Calculated properties

compound	symmetry	system	functional	remark	result
MnCdS2(100)	Pmn21	8.2 Å film	DFT-PBEsol	doubtful: it includes the strain energy of another functional's geometry	γ_surf 0.51 J/m²
AlInHgO4(11-20)	R3m	8.4 Å film	PBEsol+D3(BJ)	-	ionization potential 6.11 eV